compound	system	functional	remark	standard deviation of the complete electron paramagnetic resonance line shape from hyperfine coupling to indium, gallium and hydrogen nuclei [mT]	standard deviation σ of the entire In, Ga and H hyperfine pattern in ESR after removing the nucleus with the largest contribution [mT]	spin-density participation ratio normalised to a cell of about 160 atoms
amorphous indium gallium zinc oxide with an atomic ratio of In:Ga:Zn = 1:1:4	O vacancy (charge +1; the missing O was bonded to 4 Zn; nearest metals Zn at 1.8 Å, Zn at 2.1 Å, Zn at 3.1 Å, Zn at 3.2 Å and In at 3.4 Å)	r2SCAN meta-GGA	not checked against measurements; a learned potential made the glass; it may ionize in a larger cell; this form is never the stable one in HSE06	13.7	5.9	0.059